First-principles data

An O atom (neighbours Ga at 1.83 Å (which has 4 O), Ga at 1.89 Å (5 O), Ga at 1.95 Å (5 O)) in amorphous InGaZnO4 with a low mass density of 5.24 g cm⁻³ (melt-quench model no. 1, without defects) was studied in LAK ΔSCF on r²SCAN geometries (remark: not checked against measurements; a learned potential made the glass), where its O 1s binding energy relative to the average for oxygen in the defect-free film equals 0.22 eV. Within HSE06 ΔSCF on r²SCAN geometries, an O atom (neighbours Zn at 1.89 Å (which has 4 O), Zn at 1.96 Å (4 O), In at 2.05 Å (6 O)) in non-crystalline In–Ga–Zn oxide with [In]:[Ga]:[Zn] = 1:3:6 (melt-quench model no. 4, without defects) (remark: not checked against measurements; a learned potential made the glass) is found to have an O 1s binding energy relative to the average for oxygen in the defect-free film of -0.59 eV.